Computed values

Calculations on Si on Ga's site with added H near the interface of Al2SiO5 on GaN(0001) (3.5 Å from the Al₂SiO₅/Ga-face GaN(0001) interface (interface 1), on the GaN side) with r²SCAN (remark: one site in one model; the passivant doesn't stay bonded at the defect; this method missed its lab check) yield a N–H separation at charge state +2 of 1.015 angstrom, a harmonic N-H bond-stretching frequency, q = +2 of 3480 1/cm, an anharmonically corrected N-H stretching frequency, q = +2 of 3327 1/cm, a harmonic vibrational frequency of the N-D stretch, charge +2 of 2543 1/cm and a N-D stretch frequency including anharmonicity, defect charge +2 of 2460 1/cm.